Simulation summary

Formula & Symmetry & System & experiment & Theory & Remark & Work function [eV] \\
\hline
SnZr$_2$Mg & I4/mmm & (100) slab, slab thickness = 4.3 Å & - & MS1 & - & 3.66 \\
Zn$_6$MnMg & Amm2 & (010) slab, slab thickness = 12.4 Å & - & DFT-r2SCAN & doubtful & 3.91 \\
W & Pm-3n & (311) slab, slab thickness = 5.1 Å & W (bcc, Im-3m): work function 4.5 eV (single crystal, (311) face, probe-hole field emission microscopy) & DFT-r2SCAN & - & 4.25 \\
TiMn2Ga5 & I4/mmm & (100) surface, 5.7 Å film & - & DFT-PBEsol & - & 4.50 \\
Hf2ZrCoCu2Al3 & Amm2 & (010) surface, 11.1 Å film & - & HSE12s & - & 3.47 \\
Pt$_2$IrNb$_3$ & P4/mmm & (110) slab, slab thickness = 7.9 Å & - & HISS & - & 4.52 \\
YAuCuSi2 & I-4m2 & (100) surface, 6.1 Å film & - & r²SCAN+SOC & - & 4.34 \\
MnCuSrSe$_3$ & Cmcm & (110) slab, slab thickness = 11.2 Å & - & DFT-r2SCAN & - & 4.50 \\
IrTa & Pmma & (001) slab, slab thickness = 9.6 Å & - & HSE12s & - & 4.24 \\
TiSi & Cmcm & (010) surface, 14.0 Å film & - & vdW-DF2 & - & 3.89 \\
ZnRuBaP & - & film with its surfaces parallel to the (100) planes, film thickness ~8 Å, plane indexed on the ordered lattice, Ni replacing the outermost Ru atoms & - & DFT-PBEsol & - & 2.54 \\
Al$_2$CuPt$_3$ & P4/mmm & (110) slab, slab thickness = 6.0 Å & - & HSE12s+SOC & - & 4.90 \\
LaPtPdGa2 & P4/nmm & (100) surface, 8.6 Å film & - & BLYP & - & 3.61 \\
AuY$_5$Te$_4$ & I4/m & (001) slab, slab thickness = 6.1 Å & - & rMS-RPBEl & - & 3.07 \\
D019 PtCo$_3$ & - & (0001) slab, slab thickness = 8.2 Å & - & DFT-r2SCAN & - & 4.92 \\
RuWO5 & Pmma & (110) surface, 4.0 Å film & - & r²SCAN+rVV10 & - & 5.42 \\
CrP$_2$ & C2/m & (100) slab, slab thickness = 17.6 Å & - & DFT-HSE06 & - & 4.61 \\
Sn$_2$In$_4$Au$_3$ & I-4m2 & (100) slab, slab thickness = 4.6 Å & - & HSEsol & - & 4.21 \\
BiSnAuNi & P3m1 & (11-20) slab, slab thickness = 8.4 Å & - & DFT-HSE06 & - & 4.50 \\
In$_6$Zr$_5$Hf & Immm & (001) slab, slab thickness = 19.8 Å & - & DFT-r2SCAN & - & 3.90 \\
Hf$_4$C$_2$AsSe & P-6m2 & (11-20) slab, slab thickness = 5.1 Å & - & r²SCAN+SOC & - & 3.75 \\
PdMoTa$_2$ & P4/mmm & (110) slab, slab thickness = 11.4 Å & - & DFT-r2SCAN & - & 4.60 \\
Pd$_2$RuHf$_3$ & - & film with its surfaces parallel to the (110) planes, slab thickness of about 9 Å & - & DFT-PBEsol & - & 4.10 \\
Ga$_2$Ni$_2$ScLa & P-3m1 & (10-10) slab, slab thickness = 11.0 Å & - & DFT-PBEsol & - & 4.41 \\